crystal & symmetry & system & theory & remark & result \\
\hline
beta-Ga$_2$O$_3$ & - & Ca$_{\mathrm{Ga}}$-Zr$_{\mathrm{Ga}}$, charge 0, on the Ga site with 6 O at 1.94 to 2.07 Å, atom: Ca with 6 O at 2.16 to 2.35 Å, part of the defect & PBEsol ΔSCF on r2SCAN geometries & such values missed their lab check, which had only other elements & ΔE$_B$(Ca 2p) relative to Ca_Ga (q = -1) 0.49 eV \\
wurtzite GaN & P63mc & Ca on Ga's site next to interstitial Li, charge 0, atom: Ca with 4 N at 2.22 to 2.24 Å, part of the defect & r2SCAN ΔSCF & such values missed their lab check, which had only other elements & ΔE$_B$(Ca 2p) relative to Ca_Ga (q = -1) 0.42 eV; Ca 2p initial-state CLS vs. Ca_Ga (q = -1) 0.39 eV; core-hole screening contribution to the Ca 2p binding-energy shift with respect to substitutional Ca_Ga with charge -1 0.03 eV \\